Computed values

[MACE-MPA-0 (machine-learned potential)] K2 N4 Ti1 W1 (I-4, no. 82): polycrystalline shear modulus in the Voigt-Reuss-Hill approximation = 19.13 GPa, E_Hill = 50.43 GPa, elastic stiffness constant C11 = 97.18 GPa, elastic stiffness constant C12 = 17.29 GPa, elastic stiffness constant C13 = 35.62 GPa, elastic stiffness constant C33 = 52.54 GPa
[SevenNet-0 (machine-learned potential)] C1 Sn1 V2 (R-3m, no. 166): polycrystalline shear modulus in the Voigt-Reuss-Hill approximation = 46.49 GPa, E_Hill = 128.1 GPa, elastic stiffness constant C11 = 238.6 GPa, elastic stiffness constant C12 = 158.2 GPa, elastic stiffness constant C13 = 131.0 GPa, elastic stiffness constant C33 = 252.3 GPa
[PBEsol+D3(BJ)] B1 C1 K1 (P-6m2, no. 187): polycrystalline shear modulus in the Voigt-Reuss-Hill approximation = 105.8 GPa, E_Hill = 250.6 GPa, elastic stiffness constant C11 = 408.0 GPa, elastic stiffness constant C12 = 71.09 GPa, elastic stiffness constant C13 = -0.04 GPa, elastic stiffness constant C33 = 273.2 GPa
[PET-MAD-S 1.6 (machine-learned potential)] As1 Bi1 Sb2 Y4 (Cmmm, no. 65): polycrystalline shear modulus in the Voigt-Reuss-Hill approximation = 36.68 GPa, E_Hill = 90.72 GPa, max. Γ phonon freq. (computed cell) = 170.8 1/cm, Y4AsSb3–Y4AsBi3 mixing energy (Cmmm endmembers as reference) = 0.327 meV/atom, isotropic Poisson ratio (VRH) = 0.237, polycrystalline longitudinal sound velocity = 4.093 km/s
[PET-MAD-S 1.6 (machine-learned potential)] V4 W1 (R-3m, no. 166): polycrystalline shear modulus in the Voigt-Reuss-Hill approximation = 40.77 GPa, E_Hill = 112.3 GPa, elastic stiffness constant C11 = 204.4 GPa, elastic stiffness constant C12 = 121.4 GPa, elastic stiffness constant C13 = 133.3 GPa, elastic stiffness constant C33 = 196.0 GPa
[PET-MAD-S 1.6 (machine-learned potential)] ordered In0.4Ga0.2Al0.4Sb (I-4m2, no. 119): polycrystalline shear modulus in the Voigt-Reuss-Hill approximation = 23.69 GPa, E_Hill = 60.74 GPa, elastic stiffness constant C11 = 82.83 GPa, elastic stiffness constant C12 = 20.34 GPa, elastic stiffness constant C13 = 36.12 GPa, elastic stiffness constant C33 = 67.13 GPa
[PET-OMAD-S (machine-learned potential)] antiperovskite Cr3GaN (Pm-3m): polycrystalline shear modulus in the Voigt-Reuss-Hill approximation = 119.6 GPa, E_Hill = 307.5 GPa, elastic stiffness constant C11 = 474.5 GPa, elastic stiffness constant C12 = 121.1 GPa, elastic stiffness constant C44 = 91.65 GPa, isotropic Poisson ratio (VRH) = 0.285
[PET-MAD-S 1.6 (machine-learned potential)] ordered RbNaSe0.5Te0.5 (P4mm, no. 99): polycrystalline shear modulus in the Voigt-Reuss-Hill approximation = 10.89 GPa, E_Hill = 27.55 GPa, elastic stiffness constant C11 = 38.53 GPa, elastic stiffness constant C12 = 5.88 GPa, elastic stiffness constant C13 = 14.51 GPa, elastic stiffness constant C33 = 28.72 GPa
[PET-MAD-S 1.6 (machine-learned potential)] F4 In1 Li1 (Cmmm, no. 65): polycrystalline shear modulus in the Voigt-Reuss-Hill approximation = 35.09 GPa, E_Hill = 89.68 GPa, isotropic Poisson ratio (VRH) = 0.278, polycrystalline longitudinal sound velocity = 5.016 km/s, polycrystalline shear wave velocity = 2.782 km/s, Debye temperature (elastic) = 402.2 K
[PET-OMat-S+D3(BJ) (machine-learned potential)] Mo1 N3 Sc1 (Pmc21, no. 26): polycrystalline shear modulus in the Voigt-Reuss-Hill approximation = 55.26 GPa, E_Hill = 149.2 GPa, isotropic Poisson ratio (VRH) = 0.351, polycrystalline longitudinal sound velocity = 6.815 km/s, polycrystalline shear wave velocity = 3.269 km/s, Debye temperature (elastic) = 481.4 K
[PET-OMAD-S (machine-learned potential)] CsN3 (caesium azide) (R-3m, no. 166): polycrystalline shear modulus in the Voigt-Reuss-Hill approximation = 2.77 GPa, E_Hill = 7.81 GPa, elastic stiffness constant C11 = 22.88 GPa, elastic stiffness constant C12 = 9.11 GPa, elastic stiffness constant C13 = 10.05 GPa, elastic stiffness constant C33 = 26.49 GPa
[PET-OMAD-S (machine-learned potential)] Au1 Zr1 (P4/nmm, no. 129): polycrystalline shear modulus in the Voigt-Reuss-Hill approximation = 56.78 GPa, E_Hill = 148.9 GPa, elastic stiffness constant C11 = 172.3 GPa, elastic stiffness constant C12 = 121.3 GPa, elastic stiffness constant C13 = 98.42 GPa, elastic stiffness constant C33 = 201.1 GPa
[r²SCAN] SrIrF6 (R-3) (remark: doubtful: it relaxed to a cell whose proportions differ from the given one's by over 8%): polycrystalline shear modulus in the Voigt-Reuss-Hill approximation = 5.74 GPa, E_Hill = 15.05 GPa, elastic stiffness constant C11 = 17.42 GPa, elastic stiffness constant C12 = 6.65 GPa, elastic stiffness constant C13 = 11.68 GPa, elastic stiffness constant C33 = 34.54 GPa
[PET-MAD-S 1.6 (machine-learned potential)] Cu1 Mg1 Na1 Se4 Sn1 (I-4, no. 82): polycrystalline shear modulus in the Voigt-Reuss-Hill approximation = 12.61 GPa, E_Hill = 34.47 GPa, elastic stiffness constant C11 = 52.32 GPa, elastic stiffness constant C12 = 37.73 GPa, elastic stiffness constant C13 = 37.92 GPa, elastic stiffness constant C33 = 57.51 GPa
[PET-MAD-S 1.6 (machine-learned potential)] Mg1 Se1 Te2 Zn2 (P3m1, no. 156): polycrystalline shear modulus in the Voigt-Reuss-Hill approximation = 19.89 GPa, E_Hill = 51.93 GPa, elastic stiffness constant C11 = 75.25 GPa, elastic stiffness constant C12 = 28.67 GPa, elastic stiffness constant C13 = 26.37 GPa, elastic stiffness constant C33 = 87.74 GPa
[PET-MAD-S 1.6 (machine-learned potential)] ordered In0.4Ga0.4Al0.2Sb (R3m, no. 160): polycrystalline shear modulus in the Voigt-Reuss-Hill approximation = 23.83 GPa, E_Hill = 60.88 GPa, elastic stiffness constant C11 = 80.79 GPa, elastic stiffness constant C12 = 28.95 GPa, elastic stiffness constant C13 = 25.02 GPa, elastic stiffness constant C33 = 90.69 GPa
[MACE-MPA-0 (machine-learned potential)] Nb8 Ta1 W1 (P-1, no. 2): polycrystalline shear modulus in the Voigt-Reuss-Hill approximation = 20.55 GPa, E_Hill = 59.47 GPa, max. Γ phonon freq. (computed cell) = 214.9 1/cm, WNb4–TaNb4 mixing energy (C2/m endmembers as reference) = -5.777 meV/atom, isotropic Poisson ratio (VRH) = 0.447, polycrystalline longitudinal sound velocity = 4.592 km/s
[GGA-PBEsol] Ca1 I6 In2 Pb1 (R3, no. 146): polycrystalline shear modulus in the Voigt-Reuss-Hill approximation = 3.87 GPa, E_Hill = 10.85 GPa, elastic stiffness constant C11 = 23.97 GPa, elastic stiffness constant C12 = 17.98 GPa, elastic stiffness constant C13 = 15.53 GPa, elastic stiffness constant C33 = 19.12 GPa
[PET-MAD-S 1.6 (machine-learned potential)] Zr2AlSb3 (P-4m2): polycrystalline shear modulus in the Voigt-Reuss-Hill approximation = 51.15 GPa, E_Hill = 127.7 GPa, elastic stiffness constant C11 = 134.5 GPa, elastic stiffness constant C12 = 63.20 GPa, elastic stiffness constant C13 = 51.02 GPa, elastic stiffness constant C33 = 162.7 GPa
[SevenNet-0 (machine-learned potential)] Au1 Cu1 Rb2 Se2 (C2/m, no. 12): polycrystalline shear modulus in the Voigt-Reuss-Hill approximation = 6.98 GPa, E_Hill = 18.26 GPa, isotropic Poisson ratio (VRH) = 0.307, polycrystalline longitudinal sound velocity = 2.317 km/s, polycrystalline shear wave velocity = 1.222 km/s, Debye temperature (elastic) = 124.5 K
[MACE-MPA-0 (machine-learned potential)] ordered CoPt4Zn0.5Cd0.5 (I4/mmm, no. 139): polycrystalline shear modulus in the Voigt-Reuss-Hill approximation = 75.96 GPa, E_Hill = 203.8 GPa, max. Γ phonon freq. (computed cell) = 206.9 1/cm, CoPt4Zn–CoPt4Cd mixing energy (P4/mmm endmembers as reference) = 13.73 meV/atom, isotropic Poisson ratio (VRH) = 0.341, polycrystalline longitudinal sound velocity = 4.294 km/s
[PET-OMat-S (machine-learned potential)] Al5 Sc1 Y4 (P4/mmm, no. 123): polycrystalline shear modulus in the Voigt-Reuss-Hill approximation = 34.49 GPa, E_Hill = 88.17 GPa, elastic stiffness constant C11 = 81.67 GPa, elastic stiffness constant C12 = 59.10 GPa, elastic stiffness constant C13 = 58.65 GPa, elastic stiffness constant C33 = 80.26 GPa
[PET-MAD-S 1.6 (machine-learned potential)] ordered Cs0.5Rb0.5Cd0.5Zn0.5F3 (F-43m, no. 216): polycrystalline shear modulus in the Voigt-Reuss-Hill approximation = 31.69 GPa, E_Hill = 82.69 GPa, max. Γ phonon freq. (computed cell) = 479.9 1/cm, Rb2CdZnF6–Cs2CdZnF6 mixing energy (Fm-3m endmembers as reference) = 2.665 meV/atom, isotropic Poisson ratio (VRH) = 0.304, polycrystalline longitudinal sound velocity = 4.592 km/s
[SevenNet-0 (machine-learned potential)] Co3 Fe2 Ni1 (P4mm, no. 99): polycrystalline shear modulus in the Voigt-Reuss-Hill approximation = 82.58 GPa, E_Hill = 216.8 GPa, elastic stiffness constant C11 = 328.9 GPa, elastic stiffness constant C12 = 67.27 GPa, elastic stiffness constant C13 = 158.5 GPa, elastic stiffness constant C33 = 334.0 GPa